First-principles data

orthorhombic sodium triniobate (Pmmn) | DFT (r2SCAN) | formation energy of the most stable exchange antisite pair: 2.66 eV
tetragonal NiRu (P4/mmm) | DFT (r2SCAN) | total magnetic moment per atom: 0.00 Bohr magnetons per atom